First-principles data

MnGa2Br6Cl2 (C2/m) was studied in r2SCAN+U+rVV10, where its b-axis hole effective mass equals 1.9 m₀ and its hole effective mass along a direction 18° from [10−1] equals 5.2 m₀.
Within r2SCAN+rVV10, HfTiN2Br2 (Pmm2) is found to have a hole effective mass along the a axis of 0.28 m₀ and a b-axis hole effective mass of 0.46 m₀.
K2BeSnCl6 (R3) was studied in r2SCAN+rVV10, where its effective hole mass parallel to the ab plane equals 19 m₀ and its effective hole mass along the crystallographic c axis equals 3.5 m₀.
TlRhF5 (C2/c) was studied in r2SCAN meta-GGA, where its effective hole mass along the crystallographic c axis equals 3.6 m₀.
Within r2SCAN+rVV10, P4O6S4 (I-4c2) is found to have an effective hole mass parallel to the ab plane of 2.3 m₀ and an effective hole mass along the crystallographic c axis of 2.5 m₀.
Within r2SCAN meta-GGA, CaYAgS3 (Cmcm) is found to have an effective hole mass along the crystallographic c axis of 0.54 m₀, a hole effective mass along the a axis of 1.4 m₀ and a b-axis hole effective mass of 2.3 m₀.
C10H14Cl2MnN2O2 (P-1) was studied in r2SCAN+rVV10, where its effective hole mass along a direction tilted 18° from the normal to the a–b plane equals 42 m₀.
HfTeSe4 (P2/m) was studied in r2SCAN+rVV10, where its effective hole mass along the crystallographic c axis equals 0.14 m₀, its hole effective mass along the a axis equals 0.78 m₀ and its b-axis hole effective mass equals 0.84 m₀.